Computed values

When IrPt2AgAl4 (Pmmm) is calculated with mBEEF (remark: doubtful: it includes the strain energy of another functional's geometry), the ΔEf is -0.85 eV per atom. We ran GLLB-SC on AgC6F5 (Cmcm, no. 63) (+1.12% shear strain between [001] and [100]) and found that its average electron effective mass is 1.65 m_e. We ran DFT-HSE06 on Cr4W4Ta (I4/mmm, no. 139) (at 9 GPa) and found that its density of electronic states g(E) within roughly 0.2 eV on either side of the Fermi level is 0.379 states/eV per atom. We ran MACE-MPA-0 (machine-learned potential) on AgNaO2 (Pmmm, no. 47) and found that its ΔEf is -0.76 eV per atom.